1. Sr5Mg4Zn in P4/mmm, (101) surface, 4.0 Å film: DFT-HSE06 work function 2.87 eV
2. Ti₃Nb₂Al₂ in R-3m, No. 166, (0001) slab, slab thickness = 20.0 Å: AM05 work function 2.86 eV
3. Pd2NiAu3Sn6 in C2/m, (110) surface, 8.1 Å film: DFT-r2SCAN work function 4.46 eV
4. V₂Sn in I4/mmm, No. 139, (101) slab, slab thickness = 15.2 Å: DFT-PBEsol work function 3.54 eV
5. HfTiMoNi in P4mm, No. 99, (110) slab, slab thickness = 11.2 Å: DFT-r2SCAN work function 4.20 eV
6. V₃Ru₄Ni in I4/mmm, No. 139, (100) slab, slab thickness = 6.3 Å: DFT-PBEsol work function 4.96 eV
7. IrPt₂S₆ in C2/m, No. 12, atomically thin sheet, 1-layer-thick film: MS1 work function 6.14 eV
8. Ti₂VSn in P4/mmm, No. 123, (110) slab, slab thickness = 4.7 Å: DFT (LDA) work function 4.81 eV
9. SrAuAg₂ in R3m, No. 160, (11-20) slab, slab thickness = 7.0 Å: DFT (LDA) (remark: doubtful) work function 3.78 eV
10. Ni₂CuAl₄ in Amm2, No. 38, (010) slab, slab thickness = 6.9 Å: DFT (LDA) work function 4.26 eV
11. Pd₂AuBi in Fm-3m, No. 225, (110) slab, slab thickness = 4.6 Å: DFT-PBEsol work function 4.59 eV
12. Ta₂MnFe in P4/mmm, No. 123, (110) slab, slab thickness = 8.6 Å: DFT-HSE06 work function 4.69 eV
13. PrCuSb₂ in P4/nmm, No. 129, (100) slab, slab thickness = 4.3 Å: DFT-r2SCAN work function 3.73 eV
14. Cu2ZnAl2 in Pmmn, (100) surface, 6.1 Å film: HISS (remark: doubtful) work function 4.48 eV
15. V2WFe in Fm-3m, (110) surface, 10.4 Å film: DFT-PBEsol work function 4.84 eV
16. Hf₂Pt₂AlSb in I-42d, No. 122, (110) slab, slab thickness = 4.4 Å: HLE16 work function 4.37 eV
17. GaAlGe in F-43m, No. 216, (110) slab, slab thickness = 11.0 Å: DFT-PBEsol (remark: doubtful) work function 4.43 eV
18. Sc₃Ni₂Ga in P4/mmm, No. 123, (110) slab, slab thickness = 9.0 Å: BEEF-vdW work function 3.69 eV
19. MgMnAu₂, (110) thin film, ≈9 Å thick, Mg → Al substitution at the outermost Mg sites: DFT-HSE06 work function 4.48 eV
20. wilkmanite (Ni₃Se₄), (001) slab, slab thickness = 15.8 Å: DFT-r2SCAN work function 5.40 eV
21. W₇Co₆ in R-3m, No. 166, (10-11) slab, slab thickness = 8.1 Å: DFT-r2SCAN work function 4.63 eV
22. Rh₂Co in P-3m1, No. 164, (10-10) slab, slab thickness = 6.8 Å: DFT-PBEsol work function 4.87 eV
23. Y₂BiTe in R-3m, No. 166, (11-20) slab, slab thickness = 10.9 Å: DFT-r2SCAN work function 3.17 eV
24. Mo₂S₂SeTe, As-for-S substitution (site 2 of 2) in a sheet, As doping level: 25%: DFT-HSE06 (remark: doubtful) work function 5.38 eV